At the HSE06 level, LaTaSi in No. 129 shows a calculated band gap of 0.0 eV.